First-principles data

formula	system	functional	remark	result
aqueous-phase reaction of H$_{2}$O$_{2}$ with the hafnium silicate model cluster HfF$_{3}$–OSi(OH)$_{3}$ that breaks the Hf–O bond but preserves the O–O bond	3 additional explicit water molecules, 1 M etchant, pathway in which the metal first binds the incoming group	r2SCAN-D4/SMD//B3LYP-D4	this method missed its lab check; includes the metal's uptake of water; the metal may hold too few waters; forms with a further bridge, which can be much lower, were left out	ΔG(INT1) at 25 °C relative to separated reactants (scissile bond intact, incoming non-water ligand coordinated to the metal) -67.4 kJ mol⁻¹; Gibbs free energy of TS2 (2 H transfers) relative to the separated reactants at 25 °C -57.5 kJ mol⁻¹; ΔG(separated reactants → Hf-O cleavage TS3) at 25 °C -49.5 kJ mol⁻¹
SiH$_{3}$-SnH$_{3}$ + HO$_{2}$⁻ reaction in aqueous solution (Si–Sn bond oxidation, SiGeSn cluster model)	3 additional explicit water molecules, 1 M etchant, stepwise oxidation	PBE0-D3(BJ)/SMD//B3LYP-D4	this method missed its lab check	Gibbs energy change from the separated reactants to the first intermediate (adduct) at 25 °C 21.5 kJ mol⁻¹; Gibbs free energy change at 25 °C from the separated reactants to the second intermediate, with the bond broken and a new group bonded to the central atom -2.2 kJ mol⁻¹; Gibbs free energy of TS3 relative to separated reactants, Sn-O bond formation with O-O cleavage, at 25 °C 30.2 kJ mol⁻¹
aqueous cleavage of the Si-O bond of Si(OH)3-OAl(OH)3⁻ (a cluster model of a silicate of Al) by F⁻	extra explicit waters: 3, etchant: 1 M, mechanism: associative	PBE0-D3(BJ)/SMD//B3LYP-D4	this method missed its lab check; continuum solvation is poor at so high a charge; includes the metal's uptake of water; the metal may hold too few waters; forms with a further bridge, which can be much lower, were left out	Gibbs energy change from the separated reactants to the first intermediate (adduct) at 25 °C 62.8 kJ mol⁻¹; Gibbs free energy change from the isolated reactants to the second transition state (hydrogen transfer) at 25 °C 88.1 kJ mol⁻¹; Gibbs free energy of the second intermediate (adduct) relative to the separated reactants at 25 °C 76.9 kJ mol⁻¹; ΔG(separated reactants → Si-O cleavage TS3) at 25 °C 97.7 kJ mol⁻¹
aqueous cleavage of the Ga-O bond of Ga(OH)2(H2O)-OSn(OH)3 (a cluster model of an oxide of In, Ga, Zn or Sn, such as IGZO or ITO) by HF2⁻	3 additional explicit water molecules, 1 M etchant, pathway in which the metal first binds the incoming group	ωB97M-V/C-PCM//B3LYP-D4	this method missed its lab check; includes the metal's uptake of water; the metal may hold too few waters; forms with a further bridge, which can be much lower, were left out	ΔG(INT1) at 25 °C relative to separated reactants (scissile bond intact, incoming non-water ligand coordinated to the metal) -104.7 kJ mol⁻¹; ΔG‡ of TS2 (Ga–F bond making with H transfer, 25 °C) measured from the separated reactants -101.2 kJ mol⁻¹; relative Gibbs energy ΔG of INT2 (bond uncleaved, incoming non-water group bound to the metal, 25 °C, separated reactants as zero) -134.2 kJ mol⁻¹; ΔG(separated reactants → Ga-O cleavage TS3) at 25 °C -95.1 kJ mol⁻¹
acid hydrolysis of the Ge–O bond in GeF$_{3}$-OSiH$_{3}$ (a cluster model of SiGe oxide) with aqueous H$_{3}$O⁺	extra explicit waters: 3, etchant: 1 M, mechanism: associative	ωB97M-V/C-PCM//B3LYP-D4	this method missed its lab check	Gibbs energy change from the separated reactants to the first intermediate (adduct) at 25 °C 42.1 kJ mol⁻¹; Gibbs free energy of TS2 (Ge–O bond formation) relative to the separated reactants at 25 °C 29.0 kJ mol⁻¹; Gibbs free energy of the second intermediate (adduct) relative to the separated reactants at 25 °C 8.2 kJ mol⁻¹; Gibbs energy ΔG of transition state 3 (hydrogen transfer step) with respect to infinitely separated reactants at 25 °C 24.5 kJ mol⁻¹; G(INT3, adduct) − G(separated reactants) at 25 °C 3.8 kJ mol⁻¹; G(INT4, adduct) − G(separated reactants) at 25 °C 13.8 kJ mol⁻¹
splitting of the Si–O bond of SiF$_{3}$-OB(OH)$_{2}$ (a molecular model of borosilicate glass) on reaction with H$_{3}$PO$_{4}$ in water	extra explicit waters: 3, etchant: 1 M, mechanism: associative	PBE0-D3(BJ)/SMD//B3LYP-D4	this method missed its lab check	Gibbs energy change from the separated reactants to the first intermediate (adduct) at 25 °C -1.1 kJ mol⁻¹